| Crystal | Functional | Remark | Result |
|---|---|---|---|
| N2 molecule at an interstitial site in amorphous InGaZnO with an In:Ga:Zn ratio of 2:1:2 | HSE06 (relaxed in HSE06) | a learned potential made the glass; not checked against measurements; a lower hop is often missed; one hop doesn't show how mobile it is | site-to-site standard deviation of the lowest activation energy for a single N2 hop (sites beside voids, charge 0) 0.68 eV |
| N2 molecule at an interstitial site in amorphous InGaZnO with an In:Ga:Zn ratio of 4:1:1 | r2SCAN | a learned potential made the glass; not checked against measurements; a lower hop is often missed; one hop doesn't show how mobile it is | site-to-site standard deviation of the lowest activation energy for a single N2 hop (sites beside voids, charge 0) 0.71 eV |
| an interstitial O2 molecule in amorphous InGaZnO4 (cooled at 3 K/ps) | HSE06 (relaxed in HSE06) | a learned potential made the glass; not checked against measurements; it may sooner change its charge at most sites; a lower hop is often missed; one hop doesn't show how mobile it is; the sites that gave a value needn't be typical | site-to-site standard deviation of the lowest activation energy for a single O2 hop (sites beside voids, charge 0) 0.79 eV |
| N2 interstitial in amorphous In-Ga oxide with a cation ratio of In:Ga = 2:1 | HSE06 | a learned potential made the glass; not checked against measurements; a lower hop is often missed; one hop doesn't show how mobile it is | site-to-site standard deviation of the lowest activation energy for a single N2 hop (sites beside voids, charge 0) 0.63 eV |